At the r²SCAN+rVV10 level, a (51-2)-oriented surface of Mg4Al intermetallic (space group C2/m) shows a surface energy of 0.78 J/m². According to r²SCAN, a (301)-oriented surface of Hf2Be2Tl intermetallic (space group P4/mbm) has a surface energy of 2.08 J/m². At the r²SCAN level, the (010) double perovskite Ca2CrTaO6 surface shows a surface energy of 1.61 J/m². According to r²SCAN, a (101)-oriented surface of lanthanum silver selenide La2AgSe (space group Cmcm) has a surface energy of 0.69 J/m². According to r²SCAN, a (103)-oriented surface of HfNi2 intermetallic (space group I4/mmm) (NSP calculation) has a surface energy of 2.13 J/m². According to r²SCAN+rVV10, a (101)-oriented surface of lead silicide PbSi3 (space group P-4m2) has a surface energy of 0.79 J/m². According to PBEsol, the (010) surface of TbDy2Pd (space group Pnma) has a surface energy of 1.17 J/m². According to r²SCAN, a (201)-oriented surface of iron cobalt silicide Fe2Co5Si (space group Pbam) has a surface energy of 2.40 J/m². At the r²SCAN level, the (011) olivine-type Ca2SiS4 surface shows a surface energy of 0.63 J/m². According to r²SCAN+rVV10, the (111) surface of In4GeSe4 (space group Pa-3) (remark: may be polar) has a surface energy of 0.68 J/m². According to r²SCAN, a (10-13)-oriented surface of NiCuBi2 intermetallic (space group P-3m1) (NSP calculation) has a surface energy of 0.70 J/m². At the r²SCAN level, the (210) ordered CdSe0.25S0.75 surface (space group P-43m) shows a surface energy of 0.69 J/m². According to r²SCAN, a (012)-oriented surface of Mn3Fe9Rh intermetallic (space group P1) has a surface energy of 2.36 J/m². According to r²SCAN, the (111) surface of Ga4SnO7 (space group Pmn21) has a surface energy of 0.96 J/m². At the r²SCAN+U+rVV10 level, the (110) surface of VMo2O6 (space group P42/mnm) shows a surface energy of 1.12 J/m². At the r²SCAN level, the (010) surface of Mg3ZnSe4 (space group Pmn21) shows a surface energy of 0.43 J/m². According to r²SCAN, the (321) A15 Ti3Pt surface has a surface energy of 2.22 J/m². According to r²SCAN, a (11-1)-oriented surface of yttrium gallium selenide Y6GaSe5 (space group C2/m) has a surface energy of 0.92 J/m². According to r²SCAN, a (001)-oriented surface of Y3HfGa12 intermetallic (space group P4/mmm) has a surface energy of 1.05 J/m². At the r²SCAN level, a (111)-oriented surface of Er3Zn7Ga4 intermetallic (space group C2/m) shows a surface energy of 1.32 J/m². At the r²SCAN+rVV10 level, the (021) GeIr2O6 surface (space group C2/m) shows a surface energy of 1.83 J/m². According to r²SCAN+rVV10, the (11-22) hexagonal Ta2N surface (space group P-31m) has a surface energy of 3.33 J/m². According to r²SCAN, a (010)-oriented surface of La27Ir17Zn intermetallic (space group P1) has a surface energy of 0.83 J/m². According to r²SCAN, a (101)-oriented surface of lanthanum bismuth scandium oxide La17BiSc6O36 (space group P1) has a surface energy of 1.06 J/m².